First-principles data

Formula & Symmetry & System & Method & Remark & Result \\
\hline
Si7Ge3Sn4 & R3m & biaxially strained by +1% in the (10-10) plane & GGA-PBEsol & - & length of lattice vector c 71.64 Å; theoretical density 4.287 g/cm3; average nearest-neighbor distance 2.478 Å; d_min(Ge–first shell) 2.409 Å; distance from germanium to the furthest atom in its first coordination sphere 2.571 Å; strain component in the direction normal to (10-10) -0.697 % \\
HgCdSe2 & P3m1 & - & r²SCAN & - & atomic volume 29.3 Å^3/atom \\
C14 SrMg2 & P63/mmc & on the lattice of BaMg2 & r2SCAN+SOC & - & electronic density of states near the Fermi level (within about 0.4 eV) 0.675 states/eV per atom \\
MnFeCo2 & P4mm & under uniaxial strain of +0.5% in the [100] direction & r²SCAN & - & computed Eg 0.00 eV \\
HfSeTe & - & nanosheet, both in-plane lattice constants changed by +1.2% & HSE06 & - & E_vac − E_VBM 5.17 eV \\
Sb4S3Te3 & C2/m & - & r2SCAN+D4 & - & formation enthalpy -0.17 eV per atom \\
MgAl2S2Se2 & R-3m & biaxially strained by -2.4% in the (0001) plane & PBE+D3(BJ) & - & atomic volume 21.3 Å^3/atom \\
LiNbO2 & P3m1 & - & GGA-PBEsol & - & electronic density of states near the Fermi level (within about 0.4 eV) 0.270 states/eV per atom; relative energy vs. P63/mmc ordering 274.2 meV per atom \\
GaAl2B3N6 & Cm & under uniaxial strain of +1.5% in the [100] direction & GGA-PBEsol & - & unit-cell edge length a 10.73 Å; b-axis lattice constant 2.821 Å; length of lattice vector c 6.814 Å; theoretical density 4.010 g/cm3; average nearest-neighbor distance 1.670 Å; d_min(Ga–first shell) 1.845 Å \\
Si5C3Ge2 & R3m & - & MACE-MPA-0 (machine-learned potential) & without LO-TO splitting & maximum zone-center phonon frequency (no LO-TO splitting) 737 cm⁻¹ \\
Mg4Zn4S5Se3 & R3m & - & GGA-PBE & - & computed direct band gap 1.799 eV \\
Mn2AsPTe6 & - & nanosheet & r2SCAN+rVV10 & doubtful & vacuum work function 4.33 eV \\